Computed values

With GGA-PBEsol, we obtain for Ti₃AuAl₂ (100) [Cmmm] (slab thickness = 3.9 Å) a work function Φ of 4.0 eV.
Calculations on a film with its surfaces parallel to the (001) planes of ZrAgAl (approximately 11 Å thick, indexed in the ordered unit cell, with Hg on the outermost Ag sites) with GGA-PBEsol yield an average nearest-neighbor distance of 2.712 Å, a thickness t measured between outermost atomic centres of 9.055 Å and a nearest-neighbor distance between a substituted site and the rest of the film of 2.757 Å.
Calculations on Hf₃Cu₄Si₂ [P-62m] with vdW-DF2 yield a near-Fermi-level density of states (DOS, window half-width ≈ 0.4 eV) of 0.346 states/eV per atom.
Calculations on MnFeCo₃PtNi₂ [P2/m] with AM05 (remark: doubtful: it includes the strain energy of another functional's geometry) yield an alloy formation enthalpy from the Cmmm parent compounds Fe₂Co₃PtNi₂ and Mn₂Co₃PtNi₂ of 3.156 meV/atom.
With PBEsol+DMFT, we obtain for MnPt₄Co₂Ni₂ [Immm] a largest paramagnetic-state d-shell local moment at long times of 3.677 Bohr magnetons and a largest unscreened (instantaneous) d-shell local moment of 3.826 Bohr magnetons.
With vdW-DF2, we obtain for a neutral interstitial argon atom in BaSi2-type SrGe₂ (24-atom cell, Ge-rich growth conditions) (remark: doubtful: it includes the strain energy of another functional's geometry) a defect formation energy of 4.4 eV.
Calculations on a neutral Ag vacancy (site 3 of 3) in MgSc4Ag5 [P4/mmm] (40-atom cell) with SOGGA11 yield a near-Fermi-level density of states (DOS, window half-width ≈ 0.4 eV) of 0.822 states/eV per atom.
Calculations on a film with its surfaces parallel to the (001) planes of Ti₅O₂ (approximately 8 Å thick, with V on the outermost Ti sites) with r²SCAN yield a near-Fermi-level density of states (DOS, window half-width ≈ 0.2 eV) of 0.817 states/eV per atom.
With GGA-PBEsol, we obtain for a neutral magnesium monovacancy in MgCoB [P4/nmm] (24-atom cell, μ_i = μ_i(pure element)) a defect formation energy of 1.8 eV.
With LDA, we obtain for CaIrAlGa₅ [P4mm] (remark: doubtful: it includes the strain energy of another functional's geometry) an alloy formation enthalpy from the P4/mmm parent compounds CaIrGa₆ and CaIrAl₆ of 50.99 meV/atom.
With TM, we obtain for LaLuO₂Te [I4mm] a volume per atom of 20 Å³/atom.
With HSEsol+SOC, we obtain for neutral interstitial carbon in ordered Ta₀.₅Nb₁.₅CN [P-6m2] (32-atom host supercell) a near-Fermi-level density of states (DOS, window half-width ≈ 0.4 eV) of 0.230 states/eV per atom.